Calculations on Ba<sub>2</sub>MgP<sub>2</sub> (space group Cmc2<sub>1</sub>) with hybrid DFT (HSE06) yield a theoretical largest energy gap near the Fermi level of 1.606 eV and a theoretical energy gap between occupied and unoccupied states of 1.606 eV. With DFT-PBEsol, we obtain for neutral V<sub>In</sub> (site 3 of 5) in In<sub>2</sub>PAs (space group Pmm2) (32-atom cell) (remark: doubtful) a largest on-site spin moment of 0.060 Bohr magnetons. With DFT-PBEsol, we obtain for a (100)-oriented La<sub>3</sub>Cu<sub>2</sub>Sn<sub>2</sub> surface (space group Immm) (10.9 Å film) a near-Fermi-level density of states (DOS, window half-width ≈ 0.2 eV) of 1.215 states/eV per atom, a spin polarization near E<sub>F</sub> of 8.61 % and a largest on-site spin moment of 0.147 Bohr magnetons. Calculations on Cd substituting for Ga in Mg5GaSn (space group P4/mmm) (1 in 8) with DFT-PBEsol (remark: doubtful) yield a near-Fermi-level density of states (DOS, window half-width ≈ 0.4 eV) of 0.292 states/eV per atom.